{"compound": "ZrSi2", "space_group": "Cmcm", "system": "hydrogen hopping between interstitial positions, at the highest saddle for diffusion in three dimensions, H next to 2 Si and 2 Zr", "method": "r2SCAN", "lower H vibrational frequency ħω normal to the jump path in a rigid host lattice [meV]": 138, "upper local-mode energy ħω_⊥ of hydrogen transverse to the path (frozen host) [meV]": 194}